DFT results

Formula	Space group	System	Method	Result
Ti4Ta4CrMo	P-1, #2	(001)-plane biaxial strain: -1.2%	PET-MAD-S 1.6 (machine-learned potential)	elastic strain energy 3.191 meV atom⁻¹; ⟨σ_∥⟩ (tension positive) -2.586 GPa
MgZn5S4Se2	P3m1, #156	(0001)-plane biaxial strain: -1%	PBEsol+D3(BJ)	elastic strain energy 1.796 meV atom⁻¹; ⟨σ_∥⟩ (tension positive) -1.343 GPa
LaRu2GeP	I4mm, #107	(001)-plane biaxial strain: -1%	SevenNet-0 (machine-learned potential)	elastic strain energy 2.339 meV atom⁻¹; ⟨σ_∥⟩ (tension positive) -2.034 GPa
SrCaBi2O6	R3, #146	-2.25% (10-10) biaxial strain, out-of-plane dimension fixed	DFT (PBEsol)	elastic strain energy 9.915 meV atom⁻¹; ⟨σ_∥⟩ (tension positive) -4.927 GPa
Hg2Cd3S4Se	R3m	+1% biaxial strain in the (0001) plane	DFT (r2SCAN)	elastic strain energy 1.474 meV atom⁻¹; ⟨σ_∥⟩ (tension positive) 0.891 GPa
HfS	I41md	-3% biaxial strain in the (001) plane	DFT (PBEsol)	elastic strain energy 32.74 meV atom⁻¹; ⟨σ_∥⟩ (tension positive) -10.86 GPa
MgLiCuSnS4	I-4, #82	(001)-plane biaxial strain: +2%	DFT (r2SCAN)	elastic strain energy 3.241 meV atom⁻¹; ⟨σ_∥⟩ (tension positive) 1.195 GPa
aluminum monoxycarbide (Al2CO)	P-4m2, #115	(001)-plane biaxial strain: +1.5%	MACE-MPA-0 (machine-learned potential)	elastic strain energy 4.665 meV atom⁻¹; ⟨σ_∥⟩ (tension positive) 4.357 GPa
Zn3SSe2	I-4m2, #119	+2.4% (001) biaxial strain, out-of-plane dimension fixed	DFT (PBEsol)	elastic strain energy 9.148 meV atom⁻¹; ⟨σ_∥⟩ (tension positive) 3.306 GPa
rhombohedral lanthanum aluminate	R-3c, #167	+1.6% strain applied along the [0001] axis	MS1	elastic strain energy 2.982 meV atom⁻¹; uniaxial tensile stress (negative in compression) 5.716 GPa
Ag2In2SeS3	C2	+1.5% biaxial strain in the (001) plane, other dimensions held	SevenNet-l3i5 (machine-learned potential)	elastic strain energy 3.939 meV atom⁻¹; ⟨σ_∥⟩ (tension positive) 1.556 GPa
cristobalite-type PNO	I2_12_12_1, #24	(010)-plane biaxial strain: +2%	PET-MAD-S 1.6 (machine-learned potential)	elastic strain energy 6.198 meV atom⁻¹; ⟨σ_∥⟩ (tension positive) 3.790 GPa
AlSiP	P3m1, #156	-3% strain applied along the [0001] axis	DFT (LDA)	elastic strain energy 9.309 meV atom⁻¹; uniaxial tensile stress (negative in compression) -4.944 GPa
Al2PSb	R3m	+2.4% biaxial strain in the (0001) plane	DFT (LDA)	elastic strain energy 11.72 meV atom⁻¹; ⟨σ_∥⟩ (tension positive) 3.235 GPa
Al2GeSe	I-42d, #122	(001)-plane biaxial strain: +2%	DFT (PBEsol)	elastic strain energy 5.039 meV atom⁻¹; ⟨σ_∥⟩ (tension positive) 1.668 GPa
zinc-blende Si0.5Ge0.5	-	(110)-plane biaxial strain: +2.4%	GFN1-xTB (tight binding)	elastic strain energy 11.81 meV atom⁻¹; ⟨σ_∥⟩ (tension positive) 3.307 GPa